According to r2SCAN+rVV10, valentinite-type Sb2O3(100) covered by Pt(111) has a spacing of 2.11 Å.
At the r2SCAN meta-GGA level, AgMn on top of a-HfO2 (remark: a learned potential made the glass; this method failed a lab check: effective work function on HfO₂) shows an effective work function of 3.95 eV.
At the r2SCAN+rVV10 with HSE06 band edges level, the ThOS(001)/InP(110) heterointerface shows a valence offset (film less substrate) of -1.24 eV and a conduction offset (film less substrate) of -0.777 eV.
At the r2SCAN+rVV10 with HSE06 band edges level, the V2O5(001)/cubic ZrO2(111) heterointerface shows a valence offset (film less substrate) of -1.76 eV and a conduction offset (film less substrate) of -3.93 eV.
According to r2SCAN+rVV10, NiSb(0001) on top of TlErS2(0001) has a shortest distance across of 2.29 Å and an interface dipole of 1.89 eV.
According to r2SCAN+rVV10 with HSE06 band edges, the MoO3(100)/MgGeO3(110) heterointerface has a valence offset (film less substrate) of -1.67 eV and a conduction offset (film less substrate) of -3.05 eV.
According to r2SCAN+rVV10 with HSE06 band edges, the ThO2(111)/BaSe(100) heterointerface has a valence offset (film less substrate) of -2.10 eV and a conduction offset (film less substrate) of 1.27 eV.
According to HSE06+SOC, the junction between CdSe and Zn0.4375Cd0.1875Mg0.375Se, pseudomorphic on CdS0.875Se0.125(001) has an electron barrier from the first layer into the second of 0.749 eV, a hole barrier from the first layer into the second of 0.361 eV, a computed first layer's gap of 1.31 eV and a computed second layer's gap of 2.42 eV.
At the r2SCAN+rVV10 with HSE06 band edges level, the BaSe(100)/TiO2(112) (I4_1/amd) heterointerface shows a valence offset (film less substrate) of 2.58 eV and a conduction offset (film less substrate) of 1.65 eV.
According to r2SCAN+rVV10, RbTmO2(10-14) on top of LaScO3(111) has a work of separation of 1.23 J/m², a shortest distance across of 2.18 Å and an interface dipole of -1.20 eV.
At the r2SCAN meta-GGA level, double perovskite Ba2YSbO6 shows a volume of 15.0 Å³ per atom.
According to r2SCAN with HSE06 band edges, Ni3Al on top of a-HfO2 (remark: a learned potential made the glass; doubtful) has a hole barrier of 3.85 eV.
At the r2SCAN+rVV10 level, NiAl(111) on top of K2Pt(111) shows a shortest distance across of 2.44 Å and an interface dipole of 3.21 eV.
According to r2SCAN+rVV10, Pm-3m VIr3(111) on C2/c Nb2O5(100) has a shortest distance across of 1.87 Å and an interface dipole of -0.201 eV.
According to r2SCAN with HSE06 band edges, NiGa/AlGaAs2(001) (remark: this method failed a lab check: a barrier's change between two contacts on one III–V crystal; this method failed a lab check: a barrier's change between two nitrides or other such compounds on Si or Ge) has an electron barrier of 1.03 eV and a hole barrier of 0.705 eV.
According to r2SCAN meta-GGA, Pd2Si on InAlP2(110) has an interface energy of 0.996 J/m².